Simulation summary

## Ga₂Al₂N₃P (#35)
r2SCAN results
average volume per atom: 13.0 Å^3/atom

## NbRuIrCo (#47), biaxially strained by +1.6% in the (001) plane
HSE03+SOC results
average DOS within approximately ±0.2 eV of the Fermi level: 0.532 states/eV per atom
Fermi velocity averaged over the Fermi surface: 5.220 10⁵ m/s
total energy per atom referenced to zero strain: 11.06 meV/atom
mean biaxial stress (tension positive): 7.831 GPa

## ScSn₂TaO₆ (#38)
LDA results
effective mass of electrons: 0.36 m0

## FrAgCu₂Se₂ (#12), biaxially strained by +2% in the (010) plane
r2SCAN+D3(BJ) results
remark: without LO-TO splitting
highest phonon wavenumber at q = 0 (without LO–TO splitting): 332 1/cm

## ordered Sc₀.₅Ga₀.₅N (#166)
optB86b-vdW results
calculated min. direct gap: 2.780 eV

## ZrTaRu₂ (#123)
SCAN+rVV10 results
remark: doubtful
Fermi velocity averaged over the Fermi surface: 3.747 10⁵ m/s

## Cd2HgMgSe4 (Pmm2)
r2SCAN results
effective mass of electrons: 0.11 m0

## Be2Zn3S4Se (I-4m2)
PBEsol results
formation enthalpy: -0.86 eV/atom